Simulation summary

compound; symmetry; case; functional; remark; result
monoclinic Ca2V3O8; C2/m, No. 12; T = 300 K; r²SCAN+U; -; "lattice thermal conductivity along the a axis 5.5 W/m·K; κL along b 5.5 W/m·K; LTC along the c-axis 6.2 W/m·K"
enargite Cu3AsS4; -; -; r2SCAN; -; "per cent change in a-axis length for a unit-cell volume change of 1 per cent 0.37; per cent change in b-axis length for a unit-cell volume change of 1 per cent 0.34; percentage lattice strain Δc/c at 1% volume dilatation 0.29"
Sn3TeS8; R-3m; electrons; r²SCAN+SOC; The undoped crystal's own electrons and holes change the coefficient by 10 μV/K or more up to 10¹⁸ per cm³ at 600 K and up to 10¹⁹ at 900 K, and the second set's often at heavier doping and lower temperature too. Those values hang on the gap, and on giving electrons and holes the same relaxation time. r2SCAN usually makes a gap too narrow. HSE06 gives these bands a gap of 0.96 eV; "thermopower S with 1e+18 carriers/cm³ at 900 K -138 uV/K; thermopower S with 1e+19 carriers/cm³ at 900 K -272 uV/K; thermopower S with 1e+20 carriers/cm³ at 900 K -207 uV/K; thermopower S with 1e+21 carriers/cm³ at 900 K -74 uV/K"
hexagonal CsVBr3; P63/mmc, No. 194; -; r²SCAN+U+rVV10; -; "highest phonon frequency ω_max 255 1/cm; maximum ωLO(Γ) 254 1/cm; mean vibrational frequency 114 1/cm; first-moment Debye temperature 218 K; largest phonon DOS gap 39 1/cm; vibrational zero-point energy 21.2 meV/atom"
monoclinic TcO3F; P21/c, No. 14; -; r²SCAN+rVV10; -; specific heat at constant volume at 298 K 0.549 J g⁻¹ K⁻¹
monoclinic BiSe2; C2/m, No. 12; -; r²SCAN+rVV10; -; "per cent change in a-axis length for a unit-cell volume change of 1 per cent 0.09; per cent change in b-axis length for a unit-cell volume change of 1 per cent 0.22; percentage lattice strain Δc/c at 1% volume dilatation 0.53"
orthorhombic YCu4Al; Cmmm, No. 65; -; r2SCAN; -; "TCR at 300 K 0.36 % per K; electrical resistivity at 77 K 1.7 uOhm cm; electrical resistivity ρ at 300 K of a 8 nm wire oriented along the most favourable of the three axes 18 uOhm cm; 300 K current-weighted mean free path of conduction electrons 9.5 nm; Drude scattering time τ at 300 K 13 fs; electronic thermal conductivity κe at 300 K estimated using the Wiedemann-Franz law 69 W/m·K"
monoclinic Na2VOF4; C2/c, No. 15; -; r²SCAN+U; -; "√⟨u²⟩ per Cartesian component for Na at 298 K 0.128 angstrom; √⟨u²⟩ per Cartesian component for V at 298 K 0.098 angstrom; √⟨u²⟩ per Cartesian component for O at 298 K 0.147 angstrom; √⟨u²⟩ per Cartesian component for F at 298 K 0.125 angstrom"
TaIrSi; Pnma; -; r²SCAN+SOC; The undoped crystal's own electrons and holes change the coefficient by 10 μV/K or more up to 10²¹ per cm³ at 300 K, up to 10²¹ at 600 K and up to 10²¹ at 900 K, and the second set's often at heavier doping and lower temperature too. Those values, of which some even have their sign reversed, hang on the overlap, and on giving electrons and holes the same relaxation time. HSE06 gives these bands no gap; "electrical conductivity per relaxation time σ/τ of the undoped material at 300 K 59 ×10¹⁸ per Ω m s; electrical conductivity per relaxation time σ/τ of the undoped material at 600 K 60 ×10¹⁸ per Ω m s; electrical conductivity per relaxation time σ/τ of the undoped material at 900 K 61 ×10¹⁸ per Ω m s"
tetragonal PtGaTaO6; P42nm, No. 102; T = 300 K; r2SCAN; -; "50% thermal conductivity accumulation frequency 67 1/cm; 90% thermal conductivity accumulation frequency 173 1/cm"
orthorhombic Gd2CuO4; Cmce, No. 64; T = 600 K; r2SCAN; -; "κL 3.4 W/m·K; lattice thermal conductivity κl in the absence of isotopic disorder 3.4 W/m·K; κph with boundary scattering for 100 nm grains 3.0 W/m·K; thermal diffusivity due to phonons 1.1 mm²/s; isochoric heat capacity Cv 3.05 MJ/(m³ K); Cv-weighted anharmonic phonon linewidth as % of frequency 5.4"
rhombohedral Cu3NbSeS3; R3m, No. 160; T = 600 K; r2SCAN; -; "κL along a in a single 100 nm grain 1.5 W/m·K; phonon thermal conductivity in the b direction inside one 100 nm grain 1.5 W/m·K; intragrain lattice thermal conductivity along c for a grain size of 100 nm 1.6 W/m·K"
hexagonal Gd3MnGaS7; P63, No. 173; -; r²SCAN and HSE06; -; highest longitudinal-optic (LO) polar mode frequency 397 1/cm
austinite (CaZn(AsO4)(OH)); -; -; r2SCAN; -; "ν of the strongest IR band 3418 1/cm; integrated intensity of the strongest infrared absorption band 1392 km/mol; total intensity of the IR-active modes 6026 km/mol; highest longitudinal-optic (LO) polar mode frequency 3451 1/cm"
tetragonal Ag2HgGeS4; I-42m, No. 121; holes; HSE06+SOC; -; "largest ratio of power factor to scattering time at 300 K 20 ×10¹⁰ W/(m K² s); largest ratio of power factor to scattering time at 600 K 50 ×10¹⁰ W/(m K² s); largest ratio of power factor to scattering time at 900 K 67 ×10¹⁰ W/(m K² s)"
monoclinic Hg2As3Br; C2/c, No. 15; -; HSE06+SOC; -; number density of carriers of each sign without doping at 900 K 1.4e+16 per cm³
Zr6PtSb2; P-62m; -; r2SCAN; -; "plasma frequency along the a axis 1.8 eV; ħω_p,c 5.0 eV"
tetragonal FeTiSbO6; P42nm, No. 102; -; r²SCAN+U; -; average volume per atom 10.9 Å3/atom
tetragonal AgB2O4; I-42d, No. 122; -; r2SCAN; -; "√⟨u²⟩ per Cartesian component for Ag at 298 K 0.072 angstrom; √⟨u²⟩ per Cartesian component for B at 298 K 0.062 angstrom; √⟨u²⟩ per Cartesian component for O at 298 K 0.068 angstrom"
hexagonal NaBaP; P-62m, No. 189; T = 300 K; r²SCAN+rVV10; -; "κL 2.3 W/m·K; lattice thermal conductivity κl in the absence of isotopic disorder 2.3 W/m·K; κph with boundary scattering for 100 nm grains 1.6 W/m·K; thermal diffusivity due to phonons 1.6 mm²/s; isochoric heat capacity Cv 1.41 MJ/(m³ K); Cv-weighted anharmonic phonon linewidth as % of frequency 2.3"
trigonal CaAg2Te2; P-3m1, No. 164; conduction-band electrons; r²SCAN+SOC; -; "largest ratio of power factor to scattering time at 300 K 1.6 ×10¹⁰ W/(m K² s); largest ratio of power factor to scattering time at 600 K 4.4 ×10¹⁰ W/(m K² s); largest ratio of power factor to scattering time at 900 K 13 ×10¹⁰ W/(m K² s)"
trigonal Pd3V2S8; P-3m1, No. 164; -; r²SCAN+rVV10; -; "mean force-constant self-term for Pd 159 N/m; mean force-constant self-term for V 420 N/m; mean force-constant self-term for S 169 N/m"
monoclinic Na3Fe(PO4)2; C2/c, No. 15; -; r²SCAN+U and HSE06; -; ε(0) 10.8
MnInAlSe4; I-4; -; r²SCAN+rVV10 and HSE06; -; elastic modulus c16 0.4 GPa